DFT results

When a (011) slab of CsH2PO2 (Pnma, orthorhombic) is calculated with r²SCAN, the surface energy γ is 0.18 J/m².
When Hf4CoN2 (hafnium cobalt nitride) (Cmcm, orthorhombic) is calculated with r²SCAN (remark: the magnetic order is undecided), the maximum atomic magnetic moment μ_max is 0.79 μB, the magnetic polarization J is 0.00 T, the absolute spin polarisation at the Fermi level is 0.00 % and the magnetic energy difference ΔE = E_other − EFM (lowest-energy other order) is -1 meV per magnetic atom.